Calculated properties

Calculations on a Zn atom (bonded to 4 O at 1.92 to 2.09 Å) in amorphous Ga-Zn oxide (Ga:Zn = 1:2) (defect-free, quenched sample 2) with r2SCAN with semicore states (remark: such values missed their lab check; a learned potential made the glass) yield a ⁶⁷Zn NQCC (C_Q) of 23.1 MHz. Calculations on an O atom (bonded to 3 Ga; 2.65 Å from the defect) at interstitial H (charge -1; as a hydroxyl; nearest metals Ga at 2.5 Å, Ga at 2.5 Å, Ga at 2.8 Å, Ga at 3.0 Å and Ga at 3.0 Å) in amorphous Ga₂O₃ with r2SCAN meta-GGA (remark: not checked against measurements; a learned potential made the glass; metals trap two of the electrons, and in HSE06 such forms are almost never as stable as charge +1; includes a lasting rearrangement of the glass; without the cell's charged background, about 0.2 eV higher per unit of positive charge; with the core hole its sign may differ) yield an initial-state contribution to the O 1s binding energy shift from the average over O atoms in the defect-free film of -0.88 eV and an O 1s binding energy shift without final-state effects, relative to the same atom in the absence of the defect of -0.46 eV. Calculations on polar orthorhombic (Pca21) Hf₀.₅Zr₀.₅O₂ with Ga on 18.8% of the cation sites and compensating vacancies on 4.69% of the O sites (stress-free, one quasi-random Hf13Zr13Ga6O61 cell, uniform polarization reversal with oxygen crossing the cation planes, through Pbcm) with r2SCAN+rVV10 (remark: this method missed its lab check; real films switch at far lower fields) yield an intrinsic Ec from the steepest slope of the path (forward) of 15.9 MV/cm and an intrinsic coercive field for backward switching, from the steepest slope of the energy path of 17.7 MV/cm. Calculations on Y-doped tetragonal (P42/nmc) Hf₀.₅Zr₀.₅O₂ with Y on 6.25% of cation sites and compensating vacancies on 1.56% of O sites (clamped to the polar phase's (111) plane at -3% biaxial strain, in its own lowest orientation, one quasi-random Hf15Zr15Y2O63 cell) with HSE06 on r2SCAN+rVV10 geometries (remark: not checked against measurements; the tetragonal cell is distorted, and is tetragonal only on average) yield an offset of the highest occupied level from that of the polar Pca2_1 film, aligned at the anions of -0.07 eV and an E_CBM − E_CBM(polar Pca21 film), aligned at the anions of 0.52 eV. With B2GP-PLYP-D3(BJ)//ωB97X-D3(BJ), we obtain for the MoOS⁺ + S + 2e⁻ channel in electron ionization of gaseous MoOS₂ (remark: not checked against measurements) a thermochemical threshold at 0 K of 12.65 eV. With r2SCAN+rVV10, we obtain for SnMe(NMe2)3 adsorbed on hydroxylated α-Al2O3(0001), with 15.3 bridging OH per nm² (coverage 0.73 per nm², intact) a net Bader charge of the adsorbate of 0.06 e and an adsorption-induced change in vacuum level, ΔE_vac of -0.17 eV. With r2SCAN meta-GGA, we obtain for the vacancy–vacancy complex (VIn–VO) in cubic In₂O₃ (charge -1, on the In site with 6 O at 2.13 to 2.23 Å, atom: O with 3 In at 2.05 to 2.10 Å, 2.5 Å from the defect) a ground-state q_Bader(O) of -1.26 e and a Bader charge difference Δq of O (defective minus pristine crystal) of 0.03 e. Calculations on substitutional Si at the Al site of the Σ5 (210)[001] symmetric tilt grain boundary in CsCl-type RuAl (substituting for Al 3.5 Å from the boundary plane, one solute atom per 1.19 nm²) with r2SCAN meta-GGA (remark: not checked against measurements) yield a segregation energy relative to a substitutional site in bulk RuAl (negative = favorable segregation) of 0.12 eV. Calculations on a Zn atom (bonded to 4 O at 1.87 to 2.10 Å) in low-density a-InGaZnO₄ (ρ = 5.53 g/cm³) (defect-free, quenched sample 1) with r2SCAN with semicore states (remark: such values missed their lab check; a learned potential made the glass; the sign means little, as η is near 1) yield a ⁶⁷Zn NQCC (C_Q) of 27.5 MHz. With HSE06 on r2SCAN geometries, we obtain for an O atom (bonded to 2 Ga and 1 Zn; to 2 Ga and 2 Zn without the defect; 3.83 Å from the defect) at interstitial H (charge -1; as a hydroxyl; nearest metals Ga at 2.2 Å, Ga at 2.4 Å, Zn at 2.4 Å, Zn at 2.6 Å and Zn at 2.7 Å) in amorphous Ga-Zn oxide (Ga:Zn = 1:1) (remark: such values missed their lab check; a learned potential made the glass; metals trap two of the electrons, and in HSE06 such forms are almost never as stable as charge +1; includes a lasting rearrangement of the glass) a ¹⁷O quadrupole coupling constant (C_Q) of -3.88 MHz. With ωB97M-V//ωB97X-D3(BJ), we obtain for the gas-phase dissociative electron attachment e⁻ + RuH2(CO)2 → RuH(CO)2⁻ + H (remark: not checked against measurements) a thermochemical threshold at 0 K of 1.37 eV. Calculations on a Ta atom (in C8H24N4Ta; bonded to 4 N, and to Si of the surface) of reacted Ta(NMe2)5 (split into C6H18N3Ta (on Si) and 2 × C2H6N (on Si)) on bare Si(100), with buckled dimers (p(2×2)) (coverage 0.85 per nm²) with HSE06 ΔSCF on r2SCAN+rVV10 geometries (remark: its lab check passed, but had no case like this; its calibration, in a metal, may not carry over; other products may be lower; less sure, as electrons probably drifted into a level that the hole pulls down; less sure for a transition metal in a compound) yield a binding energy Eb of the tantalum 4f7/2 level with respect to the vacuum level of the surface without adsorbates (calibrated to one measured line) of 30.10 eV. With r2SCAN+rVV10, we obtain for wurtzite Al0.67Sc0.33N with La on 8.33% of the cation sites (stress-free, one quasi-random Al28Sc16La4N48 cell) a Bader charge of Al (average) of 2.48 e, a Bader charge of Sc (average) of 1.88 e, a Bader charge of La (average) of 1.79 e and a Bader charge of N (average) of -2.22 e. With r2SCAN+rVV10, we obtain for Y/Ta co-substituted Pca2₁ ZrO₂ (Y on 12.5% of cation sites, Ta on 12.5% of cation sites) (stress-free, one quasi-random Zr24Y4Ta4O64 cell) a mean Born dynamical charge of Y of 4.02 e, a mean Born dynamical charge of Zr of 5.38 e, a mean Born dynamical charge of Ta of 6.30 e and a mean Born dynamical charge of O of -2.66 e. Calculations on the gas-phase dissociative ionization e⁻ + dmae → (CH3)2NCH2CHO⁺ + H + 2 e⁻ (parent molecule: 2-dimethylaminoethoxyl radical) with r2SCAN-D4//ωB97X-D3(BJ) (remark: not checked against measurements) yield a thermochemical threshold at 0 K of 8.64 eV. With scalar-relativistic Hartree-Fock, we obtain for an isolated system of one neutral magnesium atom and one neutral barium atom (lowest electronic state found, spin-unrestricted) (remark: unlike r2SCAN's) a difference between the numbers of majority- and minority-spin electrons at 0.45 Å of 4, a difference between the numbers of majority- and minority-spin electrons at 0.5 Å of 4, a difference between the numbers of majority- and minority-spin electrons at 1.1 Å of 4, a difference between the numbers of majority- and minority-spin electrons at 1.2 Å of 4, a difference between the numbers of majority- and minority-spin electrons at 1.3 Å of 4 and a difference between the numbers of majority- and minority-spin electrons at 2.6 Å of 0.00. Calculations on thermal ALD of MoSi2 on Si-terminated tetragonal MoSi2(112) from Mo(N(CH3)2)4, then SiH3N(CH3)2 (doses: 10 Pa for 2 s then 100 Pa for 10 s, with 5 s purges) with a mean-field microkinetic model on optB88-vdW//rev-vdW-DF2 (worse than guessing on published processes) (remark: this model missed its lab check; growth from the precursor alone may be false; the model has no sink for the precursor's carbon, so any that stays limits growth; saturation is unsure, as dense layers rebuild the surface; no growth of MoSi2, with solid Si3N4 favoured; that may be false, as this functional puts deposition too far uphill; not yet steady) yield a net growth per cycle (GPC) of Mo at 100 °C of 0.00 atoms/nm² and a net growth per cycle (GPC) of Si at 100 °C of 0.00 atoms/nm². Calculations on CrB-type CaSi ((110) top surface, current along [001], single crystal with fully diffuse surfaces) with r2SCAN + a Boltzmann size-effect model (remark: not checked against measurements; its bulk resistivity comes from a calculation that missed its lab check) yield a thin-film resistivity at 295 K and 5 nm thickness of 40.1 micro-ohm cm, a thin-film resistivity at 295 K and 10 nm thickness of 32.0 micro-ohm cm and a thin-film resistivity at 295 K and 20 nm thickness of 27.6 micro-ohm cm. With DFT (PBEsol), we obtain for wurtzite-structure Al₀.₇₅Sc₀.₂₅N with 16.7% of its cation sites occupied by La ((0001) film at -3% biaxial strain, one quasi-random Al28Sc12La8N48 cell, single domain) (remark: the same calculation in r2SCAN+rVV10 missed its lab check) a d33,eff of a clamped film along the film normal of 5.04 pm/V. With optB88-vdW//rev-vdW-DF2, we obtain for *AlH(CH₃)₂Br → *AlH(CH₃)₂ + *Br on the Al/Sc-terminated Al₃Sc(111) facet (remark: the same calculation in rev-vdW-DF2 missed its lab check; no saddle, as the path falls straight to the products) an E_max(proposed path) − E(adsorbed reactant) of 0.05 eV. Calculations on interstitial O in amorphous In-Zn-O with an In/Zn atomic ratio of 1/2 (at a site where it rests at charge 0 as a peroxide ion, with O bonded to In at 2.18 Å, In at 2.23 Å, In at 2.32 Å, and O bonded to Zn at 2.02 Å, Zn at 2.05 Å, Zn at 2.27 Å) with r2SCAN meta-GGA (remark: a learned potential made the glass; not checked against measurements, and a related check on crystals missed; one site in one model; includes a lasting rearrangement of the glass) yield a trap level Et − Ev (2−/0) of 0.36 eV. With rev-vdW-DF2, we obtain for SiBr₃CH₃* on Si-terminated NbSi₂(101̄2) (remark: this method missed its lab check on binding energies) a Gibbs adsorption energy within the harmonic approximation at 200 °C and 10 Pa of 0.81 eV, a Gibbs adsorption energy within the harmonic approximation at 300 °C and 10 Pa of 1.07 eV and a Gibbs adsorption energy within the harmonic approximation at 400 °C and 10 Pa of 1.32 eV. Calculations on gaseous SnH2(py) (name: dihydrido(pyridine)tin) with ωB97M-V//ωB97X-D3(BJ) (remark: not checked against measurements) yield a VIE of 7.38 eV, an adiabatic ionization energy of 6.83 eV, a vertical first electron affinity of 0.21 eV, an adiabatic electron affinity EA_ad of 0.61 eV and an anion vertical electron detachment energy (VEDE) of 0.86 eV. With r2SCAN-D4//ωB97X-D3(BJ), we obtain for the reactant complex of the gas-phase oxidative addition Ru(tmm)(CO)2 + CH3CH2I → Ru(C2H5)(tmm)I(CO)2 (singlet; tmm: trimethylenemethane) (remark: not checked against measurements) an enthalpy change from the free reactants at 298 K of -100.5 kJ/mol.